Formula & System & Theory & Remark & Transition-state energy relative to that on the clean surface, both referenced to the gas phase [eV] \\
\hline
dissociation of adsorbed IrF₆ into adsorbed IrF₅ and adsorbed F on the Si-terminated (011) surface of IrSi (b < a < c setting) precovered with 19.1 Ir per nm² & 1.57 nm² cell & RPBE//rev-vdW-DF2 & the surface itself rearranges; it binds differently on the clean surface; the clean surface's value is doubtful; the top lies below the separated reactants or products & 1.76 \\
the reaction Rh(CH2CHCHCH2)(Cp)* → Rh(Cp)* + CH2CHCHCH2* on Rh(111) precovered with 10.2 O per nm² & 1.57 nm² cell & rev-vdW-DF2 & this method missed its lab check on clean surfaces' barriers; DFT didn't follow the whole path; the clean surface's value is doubtful; it binds differently on the clean surface & 1.73 \\
SiH₃CH₃* → SiH₂CH₃* + H* on NiSi₂(111), Si-terminated, 7.8 CO nm⁻² precoverage & 1.15 nm² cell & RPBE//rev-vdW-DF2 & the layer has a lower arrangement that the search missed; the surface itself rearranges; the layer is metastable; it binds differently on the clean surface & 0.13 \\
BH₃* dissociating to BH₂* + H* on Ru(101̄5) at 2.4 Me-amd/nm² & 1.69 nm² cell, Me-amd: N,N'-dimethylacetamidinate & r2SCAN+rVV10//rev-vdW-DF2 & the same calculation in rev-vdW-DF2 missed its lab check on clean surfaces' barriers; the clean surface's cell may differ in width & 0.35 \\
the reaction Ni(CH2CHCH2)(Cp)* → Ni(Cp)* + CH2CHCH2* on Ni/Si-terminated NiSi(111) precovered with 1.9 (Cp) per nm² & 1.54 nm² cell & r2SCAN+rVV10//rev-vdW-DF2 & the same calculation in rev-vdW-DF2 missed its lab check on clean surfaces' barriers; the clean surface was searched harder than the layer; DFT didn't follow the whole path; the clean surface's cell may differ in width; it binds differently on the clean surface & -0.11 \\
the reaction IrF6* → IrF5* + F* on Ir(211) precovered with 6.4 CH3 per nm² & 1.09 nm² cell & rev-vdW-DF2 & this method missed its lab check on clean surfaces' barriers; it binds differently on the clean surface & 0.79 \\
reaction Sc(N(CH3)2)3* → Sc(N(CH3)2)2* + N(CH3)2* on Al/Sc-terminated Al3Sc(111) precovered with 3.4 CH3CH(CH2)CH3 per nm² & 2.03 nm² cell & rev-vdW-DF2 & this method missed its lab check on clean surfaces' barriers; the saddle has no imaginary mode on a rigid slab; it binds differently on the clean surface & 2.63 \\
dissociation of adsorbed SiH₂I₂ into adsorbed SiHI₂ and adsorbed H on the Si-terminated (011) surface of PtSi (b < a < c setting) precovered with 6.3 Cl per nm² & 1.58 nm² cell & r2SCAN+rVV10//rev-vdW-DF2 & the same calculation in rev-vdW-DF2 missed its lab check on clean surfaces' barriers; the surface itself rearranges; it binds differently on the clean surface & 1.22 \\
reaction SiH3CH3* → CH3* + SiH3* on Si-terminated CoSi2(111) precovered with 1.3 iPr-amd per nm² & 1.49 nm² cell, iPr-amd: N,N'-diisopropylacetamidinate & RPBE//rev-vdW-DF2 & the clean surface's cell may differ in width; it binds differently on the clean surface & 0.90 \\
H-abstraction step of adsorbed Mo((CH₃)₃CN)2(N(CH₃)₂)2 on Mo(321) at an Al areal density of 5.4 nm⁻², yielding Mo((CH₃)₃CN)2(CH₃NCH₂)(N(CH₃)₂)* and H* & 1.67 nm² cell & optB88-vdW//rev-vdW-DF2 & the same calculation in rev-vdW-DF2 missed its lab check on clean surfaces' barriers; the clean surface's value is doubtful & 1.62 \\
WCl₅(ads) → WCl₄(ads) + Cl(ads) on WSi₂(112) (tetragonal, Si termination, I precoverage 5.6 nm⁻²) & 1.24 nm² cell & rev-vdW-DF2 & this method missed its lab check on clean surfaces' barriers; the layer has a lower arrangement that the search missed; the surface itself rearranges; the layer rearranges into a higher form than its reference, and a lower one may exist; may include a further rebuilding of the surface; it binds differently on the clean surface & 2.50 \\
MoF₅(ads) → MoF₄(ads) + F(ads) on Mo₃Si(110) (Si termination, Cl precoverage 7.4 nm⁻²) & 1.35 nm² cell & RPBE//rev-vdW-DF2 & the saddle has no imaginary mode on a rigid slab; the layer rearranges into a higher form than its reference, and a lower one may exist & 2.99 \\
the reaction TiCl4* → TiCl3* + Cl* on Si-terminated C54-TiSi2(111) precovered with 5.9 I per nm² & 1.36 nm² cell & r2SCAN+rVV10//rev-vdW-DF2 & the same calculation in rev-vdW-DF2 missed its lab check on clean surfaces' barriers; the layer has a lower arrangement that the search missed; only an estimate, as no saddle converged; it binds differently on the clean surface & 0.62 \\
the reaction SiHCl3* → SiHCl2* + Cl* on Co/Si-terminated CoSi(100) precovered with 20.5 Co per nm² & 1.17 nm² cell & rev-vdW-DF2 & this method missed its lab check on clean surfaces' barriers; it binds differently on the clean surface; further bonds break past the saddle & 0.62 \\
the reaction CoCl2* → CoCl* + Cl* on Al/Co-terminated CoAl(110) precovered with 14.3 Al per nm² & 0.91 nm² cell & RPBE//rev-vdW-DF2 & the clean surface's value is doubtful & -1.43 \\
Ta(CH₃)₃Cl₂(ads) → Ta(CH₂)(CH₃)₂Cl₂(ads) + H(ads) on TaSi₂(101̄2) (Si termination, Cl precoverage 7.9 nm⁻²) & 1.53 nm² cell & rev-vdW-DF2 & this method missed its lab check on clean surfaces' barriers; the surface itself rearranges; counts from the reactant's rearranged layer; the top may be too high, as its layer is in a higher form than the reactant's; may include a further rebuilding of the surface; it binds differently on the clean surface & 2.62 \\
AlI₃* → AlI₂* + I* on Al₃Ti(110), Al-terminated, 3.6 CH₃CH(CH₃)O nm⁻² precoverage & 1.4 nm² cell & optB88-vdW//rev-vdW-DF2 & the same calculation in rev-vdW-DF2 missed its lab check on clean surfaces' barriers; the saddle has no imaginary mode on a rigid slab; the layer rearranges into a higher form than its reference, and a lower one may exist & 1.36 \\
reaction NiCp(NO)* → Ni(NO)* + (Cp)* on Al/Ni-terminated NiAl(110) precovered with 22.4 Ni per nm² & 0.94 nm² cell & rev-vdW-DF2 & this method missed its lab check on clean surfaces' barriers; the surface itself rearranges; the layer rearranges into a higher form than its reference, and a lower one may exist; the clean surface was searched harder than the layer; only an estimate, as no saddle converged; it binds differently on the clean surface & -2.63 \\